First-principles data

According to DFT-r2SCAN, substitutional Mg on the Si site at the 90° Shockley partial dislocation in Si [Fd-3m, No. 227] (Burgers vector 1/6⟨112⟩, line along ⟨110⟩, glide plane (111), core structure: glide set, with the double-period reconstruction, one defect per 15.4 Å of line) has a distance from Mg to its nearest atom (in the bulk, charge -1) of 2.51 Å, a Löwdin charge of Mg (in the bulk, charge -1) of 1.37 e and a Hirshfeld moment of Mg (in the bulk, charge -1) of 0.10 μB.